DFT results

trigonal CaPaUS₆ in P3̄1c, #163 / r²SCAN+rVV10 / atomic volume 26.7 A^3/atom
orthorhombic La₂Cu₃In₅ in Ibam, #72 / r2SCAN / La 5d partial density of states at the Fermi level per eV per La atom 0.84 / La 4f partial density of states at the Fermi level per eV per La atom 0.082 / Cu 3d partial density of states at the Fermi level per eV per Cu atom 0.10 / In 5s partial density of states at the Fermi level per eV per In atom 0.038 / In 5p partial density of states at the Fermi level per eV per In atom 0.32
tetragonal Y₂MgAu₃Al₄ in P4̄m2, #115 / r2SCAN / distance between the nearest gold and aluminum atoms 2.46 Å / distance between the nearest magnesium and aluminum atoms 2.67 Å / distance between the nearest yttrium and aluminum atoms 3.22 Å
tetragonal Ti₄MnCo₅ in P4/mmm, #123 / r2SCAN / ⟨ε2^inter⟩ (800–2500 nm) 21
GdY(PO4)2 in I-4m2 / r²SCAN+SOC / spin magnetization μ₀M 0.56 T
tetragonal HfIr₄Sn₆ in I4̄2m, #121 / r2SCAN / Re(ε) at 633 nm 8.7 / ε2 at 633 nm 13
tetragonal CrPt₆Ga in P4/mmm, #123 / r2SCAN / magnetic polarization J 0.30 T / P(EF) 44 %
hexagonal Y₃Pd₂AgIn₃ in P6̄2m, #189 / r2SCAN / yttrium electric field gradient (Vzz) 3.54 ×10²¹ V/m² / EFG asymmetry (Y) 0.28 / palladium electric field gradient (Vzz) 15.6 ×10²¹ V/m² / EFG asymmetry (Pd) 0.00 / unsigned quadrupole coupling constant (QCC) of Pd 249 MHz / highest nuclear quadrupole resonance frequency of palladium 74.7 MHz
tetragonal TaVRu in I4mm, #107 / r2SCAN / Ta 5d partial density of states at the Fermi level per eV per Ta atom 0.45 / V 3d partial density of states at the Fermi level per eV per V atom 0.99 / Ru 4d partial density of states at the Fermi level per eV per Ru atom 0.32
Sr3Pb(CO3)4 in R32 / r²SCAN shifted to the HSE06 gap+SOC / refractive index in the long-wavelength limit 1.68 / high-frequency dielectric constant 2.83 / refractive index at 589 nm 1.71 / Δn (long-wavelength limit) 0.155 / 589 nm birefringence 0.166 / Abbe value 37
NbPd5As in P4/mmm / r2SCAN / Re(ε) at 633 nm -2.0 / ε2 at 633 nm 32
Sc3Co2IrSn3 in P-62m / r2SCAN / number of 5s electrons per tin atom in filled states 1.4 / occupied Sn 5s band center relative to the Fermi level -8.03 eV / number of 5p electrons per tin atom in filled states 3.1 / occupied Sn 5p band center relative to the Fermi level -3.15 eV
Th2IrAs2 in P63/mmc / r2SCAN / ε2^inter(3 eV) 13 / ε2^inter(5 eV) 9.4
triclinic C₁₈H₂₄MgN₂O₁₀ in P1̄, #2 / r²SCAN+rVV10 / formation energy -0.58 eV/atom
rhombohedral Sr₄MgGa₂ in R3̄m, #166 / r2SCAN / formation energy -0.24 eV/atom
Ba(OH)F in Pmn21 / r2SCAN / mean net atomic charge of Ba from Bader analysis 1.67 e / mean net atomic charge of O from Bader analysis -1.38 e / mean net atomic charge of H from Bader analysis 0.57 e / mean net atomic charge of F from Bader analysis -0.86 e